At the ωB97M(2) with measured sublimation enthalpies and rev-vdW-DF2's formation energy of the solid level, the reaction of gaseous MoF6 with 21/2 equivalents of gaseous SiH2I2 to give solid MoSi2, 3/2 SiF4(g), 7 SiHI3(g) and 7 H2(g) (remark: the same calculation in ωB97M-V missed its lab check) shows a heat of reaction at 298 K (ΔH) of -10.02 eV.